First-principles data

compound	symmetry	case	functional	remark	result
Ba₃Ta₆Si₄O₂₆	P-62m, #189	-	r²SCAN	-	self-trapping energy of the hole polaron 1.022 eV; STH level depth 2.49 eV
MnFe₃O₅	Cmcm, #63	-	r2SCAN+U	-	E_form -1.69 eV per atom
Zn₃CoFe₈O₁₆	P-4m2, #115	-	HSE	-	atomic volume 10.7 Å³/atom
UTaO₅	P222₁, #17	-	r²SCAN	-	shear elastic modulus 78 GPa; Young's modulus E 204 GPa
Mg₂Cd₂Te₃Se	C2, #5	-	r²SCAN	-	atomic volume 32.6 Å³/atom
CaLaMnNbO₆	Pc, #7	-	r²SCAN	-	density ρ 5.51 g cm⁻³; signed distance to the hull of all other phases (positive above) -7 meV/atom; cohesive energy E_c 6.38 eV per atom
LaNi₂Si(10-14) slab	R-3m, #166	spin-restricted	r²SCAN	-	workfunction 3.25 eV
Cu2ZnGeSe4	I-4	(110) surface	r2SCAN+rVV10	may be polar	surface formation energy 0.64 J/m^2